[HSE06 hybrid DFT] tetragonal FeNi2W (P4/mmm) (remark: doubtful: it includes the strain energy of another functional's geometry): excess enthalpy over a mechanical mixture of Pm-3m Fe3W and Pm-3m Ni3W = 62.97 meV/atom